First-principles data

compound	symmetry	system	method	result
cubic lanthanum iridium antimonide La$_3$Ir$_3$Sb$_4$	I$\bar{4}$3d	-	r2SCAN	partial DOS of La 5d states at E$_F$ per eV and La atom 0.61; partial DOS of La 4f states at E$_F$ per eV and La atom 0.089; partial DOS of Ir 5d states at E$_F$ per eV and Ir atom 0.67; partial DOS of Sb 5s states at E$_F$ per eV and Sb atom 0.023; partial DOS of Sb 5p states at E$_F$ per eV and Sb atom 0.57
tetragonal Sc-Ni-Au compound Sc$_2$NiAu	P4/mmm	-	r2SCAN	number of electrons in occupied 3d states per Sc atom 1.9; E$_F$-referenced center of mass of the occupied Sc 3d partial DOS -2.23 eV; number of electrons in occupied 3d states per Ni atom 8.9; E$_F$-referenced center of mass of the occupied Ni 3d partial DOS -2.04 eV; number of electrons in occupied 5d states per Au atom 9.6; E$_F$-referenced center of mass of the occupied Au 5d partial DOS -5.31 eV
LaYAgZn	P4mm	-	r2SCAN	formation enthalpy -0.3 eV per atom
orthorhombic Ca-Mg-Sn compound CaMg$_{14}$Sn	Amm2	119Sn Mössbauer effect	r2SCAN	isomer shift (IS) at the Sn site relative to CaSnO$_3$ or SnO$_2$ 2.19 mm/s; Sn quadrupole splitting 1.38 mm/s; principal component of the electric field gradient at the tin site -16.3 ×10²¹ V/m²; tin electric field gradient (EFG) asymmetry parameter 0.38